Task: estimate the r2SCAN + SOC result for CB electrons in GeSb$_2$Te$_4$ in R3m, rhombohedral (remark: The undoped crystal's own electrons and holes change the coefficient by 10 μV/K or more up to 10¹⁹ per cm³ at 300 K, up to 10²⁰ at 600 K and up to 10²⁰ at 900 K, and the second set's often at heavier doping and lower temperature too. Those values, of which some even have their sign reversed, hang on the overlap, and on giving electrons and holes the same relaxation time. r2SCAN can close a real gap. HSE06 gives these bands no gap).
Answer: maximum S²σ/τ at 600 K for abs(S) ≥ 100 μV/K 47 ×10¹⁰ W/(m K² s)

Task: estimate the HSE06 + SOC result for electrons in Ga2S3 in Cm.
Answer: maximum PF/τ at 300 K 7.2 ×10¹⁰ W/(m K² s), maximum PF/τ at 600 K 22 ×10¹⁰ W/(m K² s) and maximum PF/τ at 900 K 41 ×10¹⁰ W/(m K² s)

Q: What does r2SCAN + SOC give for CB electrons in ordered Mg$_{0.5}$Zn$_{0.5}$O in P3m1, trigonal?
A: The maximum PF/τ at 300 K is 2.2 ×10¹⁰ W/(m K² s), the maximum PF/τ at 600 K is 6.1 ×10¹⁰ W/(m K² s) and the maximum PF/τ at 900 K is 11 ×10¹⁰ W/(m K² s).

Q: What does r2SCAN + SOC give for holes in AgBi$_2$InS$_5$ in Cmc2$_1$, orthorhombic (remark: The undoped crystal's own electrons and holes change the coefficient by 10 μV/K or more up to 10¹⁸ per cm³ at 900 K, and the second set's often at heavier doping and lower temperature too. Those values hang on the gap, and on giving electrons and holes the same relaxation time. r2SCAN usually makes a gap too narrow. HSE06 gives these bands a gap of 1.51 eV)?
A: The maximum PF/τ at 300 K is 7.2 ×10¹⁰ W/(m K² s), the maximum PF/τ at 600 K is 15 ×10¹⁰ W/(m K² s) and the maximum PF/τ at 900 K is 19 ×10¹⁰ W/(m K² s).

Q: What does r2SCAN + SOC give for holes in Cs$_2$P$_3$ in Fmmm, orthorhombic (remark: The undoped crystal's own electrons and holes change the coefficient by 10 μV/K or more up to 10¹⁸ per cm³ at 900 K, and the second set's often at heavier doping and lower temperature too. Those values hang on the gap, and on giving electrons and holes the same relaxation time. r2SCAN usually makes a gap too narrow. HSE06 gives these bands a gap of 1.37 eV)?
A: The maximum PF/τ at 300 K is 4.3 ×10¹⁰ W/(m K² s), the maximum PF/τ at 600 K is 12 ×10¹⁰ W/(m K² s) and the maximum PF/τ at 900 K is 18 ×10¹⁰ W/(m K² s).

Q: What does HSE06 + SOC give for CB electrons in KSb$_2$ in C2/m, monoclinic?
A: The maximum PF/τ at 300 K is 9.4 ×10¹⁰ W/(m K² s), the maximum PF/τ at 600 K is 28 ×10¹⁰ W/(m K² s) and the maximum PF/τ at 900 K is 48 ×10¹⁰ W/(m K² s).

Task: estimate the HSE06 + SOC result for holes in LiSO3F in C2/m (remark: The holes are so heavy that they may hop rather than move in bands, which the calculation assumes).
Answer: maximum PF/τ at 300 K 5.3 ×10¹⁰ W/(m K² s), maximum PF/τ at 600 K 5.6 ×10¹⁰ W/(m K² s) and maximum PF/τ at 900 K 4.8 ×10¹⁰ W/(m K² s)

Q: What does r2SCAN + SOC give for electrons in CdC10N2H8I2 in Cmmm?
A: The maximum PF/τ at 300 K is 4.9 ×10¹⁰ W/(m K² s), the maximum PF/τ at 600 K is 7.2 ×10¹⁰ W/(m K² s) and the maximum PF/τ at 900 K is 8.0 ×10¹⁰ W/(m K² s).

Task: estimate the hybrid DFT (HSE06) result for CB electrons in YAG (Y$_3$Al$_5$O$_{12}$).
Answer: maximum PF/τ at 300 K 4.1 ×10¹⁰ W/(m K² s), maximum PF/τ at 600 K 12 ×10¹⁰ W/(m K² s) and maximum PF/τ at 900 K 16 ×10¹⁰ W/(m K² s)

Task: estimate the HSE06 + SOC result for holes in Ba7Cl2F12 in P-6 (remark: The holes are so heavy that they may hop rather than move in bands, which the calculation assumes).
Answer: maximum PF/τ at 300 K 3.8 ×10¹⁰ W/(m K² s), maximum PF/τ at 600 K 3.7 ×10¹⁰ W/(m K² s) and maximum PF/τ at 900 K 3.9 ×10¹⁰ W/(m K² s)

Task: estimate the r2SCAN + SOC result for holes in Zr$_3$GeO$_8$ in I$\bar{4}$2m, tetragonal.
Answer: maximum PF/τ at 300 K 23 ×10¹⁰ W/(m K² s), maximum PF/τ at 600 K 41 ×10¹⁰ W/(m K² s) and maximum PF/τ at 900 K 44 ×10¹⁰ W/(m K² s)

Task: estimate the HSE06 + SOC result for holes in Mg$_3$WN$_4$ in Pmn2$_1$, orthorhombic.
Answer: maximum PF/τ at 300 K 19 ×10¹⁰ W/(m K² s), maximum PF/τ at 600 K 34 ×10¹⁰ W/(m K² s) and maximum PF/τ at 900 K 40 ×10¹⁰ W/(m K² s)

Q: What does r2SCAN + SOC give for holes in Mg$_3$WN$_3$ in Cmcm, orthorhombic (remark: The undoped crystal's own electrons and holes change the coefficient by 10 μV/K or more up to 10²⁰ per cm³ at 300 K, up to 10²⁰ at 600 K and up to 10²¹ at 900 K, and the second set's often at heavier doping and lower temperature too. Those values, of which some even have their sign reversed, hang on the overlap, and on giving electrons and holes the same relaxation time. r2SCAN can close a real gap)?
A: The maximum PF/τ at 300 K is 0.43 ×10¹⁰ W/(m K² s) and the maximum PF/τ at 600 K is 0.022 ×10¹⁰ W/(m K² s).

Q: What does HSE06 + SOC give for CB electrons in beta-Ga$_2$O$_3$?
A: The maximum PF/τ at 300 K is 2.2 ×10¹⁰ W/(m K² s), the maximum PF/τ at 600 K is 6.0 ×10¹⁰ W/(m K² s) and the maximum PF/τ at 900 K is 11 ×10¹⁰ W/(m K² s).

Task: estimate the r2SCAN + SOC result for holes in C16H6O8Pb2 in C2/m.
Answer: maximum PF/τ at 300 K 8.7 ×10¹⁰ W/(m K² s), maximum PF/τ at 600 K 13 ×10¹⁰ W/(m K² s) and maximum PF/τ at 900 K 14 ×10¹⁰ W/(m K² s)

Task: estimate the HSE06 + SOC result for CB electrons in RbAl(SO$_4$)$_2$ in P$\bar{3}$m1, trigonal.
Answer: maximum PF/τ at 300 K 3.0 ×10¹⁰ W/(m K² s), maximum PF/τ at 600 K 8.4 ×10¹⁰ W/(m K² s) and maximum PF/τ at 900 K 15 ×10¹⁰ W/(m K² s)

Task: estimate the HSE06 + SOC result for CB electrons in Ba$_5$Au$_2$O$_8$ in I4/mmm, tetragonal.
Answer: maximum PF/τ at 300 K 3.3 ×10¹⁰ W/(m K² s), maximum PF/τ at 600 K 9.4 ×10¹⁰ W/(m K² s) and maximum PF/τ at 900 K 16 ×10¹⁰ W/(m K² s)

Task: estimate the r2SCAN + SOC result for holes in Cu$_2$ZnGeTe$_3$S in Cm, monoclinic (remark: The undoped crystal's own electrons and holes change the coefficient by 10 μV/K or more up to 10¹⁹ per cm³ at 300 K, up to 10²⁰ at 600 K and up to 10²⁰ at 900 K, and the second set's often at heavier doping and lower temperature too. Those values, of which some even have their sign reversed, hang on the overlap, and on giving electrons and holes the same relaxation time. r2SCAN can close a real gap. HSE06 gives these bands a gap of 0.41 eV).
Answer: maximum PF/τ at 300 K 10 ×10¹⁰ W/(m K² s), maximum PF/τ at 600 K 33 ×10¹⁰ W/(m K² s) and maximum PF/τ at 900 K 57 ×10¹⁰ W/(m K² s)

Q: What does r2SCAN + SOC give for electrons in CdCN3H6I3 in Cc?
A: The maximum PF/τ at 300 K is 5.2 ×10¹⁰ W/(m K² s), the maximum PF/τ at 600 K is 14 ×10¹⁰ W/(m K² s) and the maximum PF/τ at 900 K is 22 ×10¹⁰ W/(m K² s).

Task: estimate the r2SCAN + SOC result for electrons in Ba2ScGaO5 in Imma.
Answer: maximum PF/τ at 300 K 3.4 ×10¹⁰ W/(m K² s), maximum PF/τ at 600 K 9.3 ×10¹⁰ W/(m K² s) and maximum PF/τ at 900 K 16 ×10¹⁰ W/(m K² s)

Q: What does HSE06 + SOC give for CB electrons in ZnIn$_2$SnO$_6$ in R3, rhombohedral?
A: The maximum PF/τ at 300 K is 1.9 ×10¹⁰ W/(m K² s), the maximum PF/τ at 600 K is 5.4 ×10¹⁰ W/(m K² s) and the maximum PF/τ at 900 K is 9.7 ×10¹⁰ W/(m K² s).

Task: estimate the HSE06 + SOC result for holes in SrNb$_2$O$_3$(PO$_4$)$_2$ in R$\bar{3}$m, rhombohedral.
Answer: maximum PF/τ at 300 K 25 ×10¹⁰ W/(m K² s), maximum PF/τ at 600 K 25 ×10¹⁰ W/(m K² s) and maximum PF/τ at 900 K 26 ×10¹⁰ W/(m K² s)

Task: estimate the HSE06 + SOC result for CB electrons in PbVO$_3$Cl in Pnma, orthorhombic.
Answer: maximum PF/τ at 300 K 9.7 ×10¹⁰ W/(m K² s), maximum PF/τ at 600 K 13 ×10¹⁰ W/(m K² s) and maximum PF/τ at 900 K 12 ×10¹⁰ W/(m K² s)

Task: estimate the HSE06 + SOC result for CB electrons in Ba$_2$PN$_3$ in P$\bar{1}$, triclinic.
Answer: maximum PF/τ at 300 K 9.6 ×10¹⁰ W/(m K² s), maximum PF/τ at 600 K 26 ×10¹⁰ W/(m K² s) and maximum PF/τ at 900 K 47 ×10¹⁰ W/(m K² s)